Simulation summary

According to MACE-MPA-0 (machine-learned potential), Ni9InSb2 in P-3m1 (remark: without LO-TO splitting) has a top optical phonon of 240 cm⁻¹. At the r2SCAN level, Ag2CdGeS4 in I-4, #82 (remark: without LO-TO splitting) shows a top optical phonon of 366 cm⁻¹. According to SOGGA, Al5P3O3 in Pmm2 (remark: without LO-TO splitting) has a top optical phonon of 1059 cm⁻¹. At the PET-OMat-S (machine-learned potential) level, L12 FePd3 in Pm-3m (remark: without LO-TO splitting) shows a top optical phonon of 207 cm⁻¹.